DFT results

compound; system; functional; remark; QCC C_Q for Zn-67 [MHz]; EFG asymmetry parameter η
amorphous InGaZnO4; "Zn atom (neighbours O at 1.85, 1.91, 1.96 and 2.16 Å; nearest metal Zn at 2.75 Å; 2.4 Å from the defect) at an O vacancy (charge +2; the missing O was bonded to 1 In, 1 Ga and 1 Zn; nearest metals In at 2.1 Å, Ga at 2.3 Å, Zn at 2.4 Å, In at 3.0 Å and In at 3.4 Å)"; LAK on r2SCAN geometries; "such values missed their lab check; a learned potential made the glass"; 33.4; 0.67